{"formula": "rock-salt ScSe", "sg": "Fm-3m", "xc": "MACE-MPA-0 (machine-learned potential)", "bulk modulus [GPa]": 72}
{"formula": "SnPbTe2", "sg": "P4/mmm", "xc": "DFT (PBE)", "bulk modulus [GPa]": 41}